DFT results

Compound  Space group  Functional  Result
Ta<sub>2</sub>NbGe  Cmcm  r²SCAN  5d-projected electron count per Ta site in the occupied bands 4.0; E<sub>F</sub>-referenced center of mass of the occupied Ta 5d partial DOS -2.09 eV; 4d-projected electron count per Nb site in the occupied bands 4.3; E<sub>F</sub>-referenced center of mass of the occupied Nb 4d partial DOS -2.00 eV; 4s-projected electron count per Ge site in the occupied bands 1.2; E<sub>F</sub>-referenced center of mass of the occupied Ge 4s partial DOS -9.77 eV
La<sub>3</sub>YFe<sub>4</sub>O<sub>12</sub>  Pm  r2SCAN+U  shear modulus 84.1 GPa; Young's modulus 218 GPa; lateral contraction ratio ν 0.30; calculated density 6.36 g cm⁻³; bulk modulus −V(∂P/∂V) 179 GPa; universal anisotropic index 0.10
La2Rh3InAs4  P-4m2  r²SCAN  absorptive part of the interband relative permittivity at 3 eV 14; absorptive part of the interband relative permittivity at 5 eV 8.8
Sr<sub>2</sub>YPd<sub>9</sub>  R-3m  r²SCAN  plasma energy 2.92 eV; Fermi-surface rms average of v<sub>F</sub> 3.36 ×10⁵ m/s; product of resistivity and mean free path 21.7 ×10⁻¹⁶ Ω m²; smallest principal plasma frequency 2.14 eV; largest principal plasma frequency 3.24 eV; ρλ product along the best axis 18.7 ×10⁻¹⁶ Ω m²
TlTa<sub>3</sub>O<sub>6</sub>(SeO<sub>3</sub>)<sub>2</sub>  P-3m1  r²SCAN  m<sub>n</sub>* parallel to the (001) plane 0.82 mₑ
C<sub>20</sub>H<sub>30</sub>N<sub>4</sub>O<sub>10</sub>  P-1  HSE06  calculated electronic band gap 4.5 eV
Ca<sub>2</sub>LaAu<sub>2</sub>  Pmmn  r²SCAN  plasma energy 2.86 eV; Fermi-surface rms average of v<sub>F</sub> 3.46 ×10⁵ m/s; product of resistivity and mean free path 22.6 ×10⁻¹⁶ Ω m²; smallest principal plasma frequency 2.07 eV; largest principal plasma frequency 3.20 eV; ρλ product along the best axis 18.2 ×10⁻¹⁶ Ω m²
Ba<sub>2</sub>ScNpO<sub>6</sub>  Fm-3m  r2SCAN+U  Sc–O nearest-neighbor distance 2.11 Å; Np–O nearest-neighbor distance 2.14 Å; Ba–O nearest-neighbor distance 3.00 Å
Y<sub>3</sub>PdAl<sub>3</sub>Si<sub>2</sub>  P-62m  r²SCAN  mean atoms-in-molecules (AIM) charge on Y 1.56 e; mean atoms-in-molecules (AIM) charge on Pd -2.84 e; mean atoms-in-molecules (AIM) charge on Al 0.96 e; mean atoms-in-molecules (AIM) charge on Si -2.37 e
SrSe2F10  C2/c  r2SCAN+rVV10  linear pressure coefficient of E<sub>g</sub> -42.8 meV/GPa; calculated band gap volume deformation potential 1.27 eV; calculated logarithmic volume derivative of the minimum direct bandgap 0.80 eV; bulk modulus −V(∂P/∂V) 29.6 GPa
SrCdP<sub>4</sub>O<sub>12</sub>  P2<sub>1</sub>/c  r²SCAN  B/G 1.78; longitudinal wave velocity 5.04 km s⁻¹; shear-wave speed c<sub>s</sub> 2.86 km s⁻¹; average elastic wave velocity v<sub>m</sub> 3.18 km s⁻¹; T<sub>D</sub> 400 K; minimum lattice thermal conductivity 1.1 W/m-K
C<sub>20</sub>H<sub>8</sub>NiS<sub>12</sub>  P-1  r2SCAN+rVV10  mean Bader atomic volume of nickel 14.0 Å³; mean Bader atomic volume of carbon 10.3 Å³; mean Bader atomic volume of hydrogen 6.8 Å³; mean Bader atomic volume of sulfur 24.2 Å³